Simulation summary

Formula & Symmetry & Case & Method & Largest on-site spin moment [μ_B] \\
\hline
4Hb-TaS2 & P63/mmc & V substituting for Ta (site 1 of 2), 1 in 12 & r2SCAN+D3(BJ) & 1.784 \\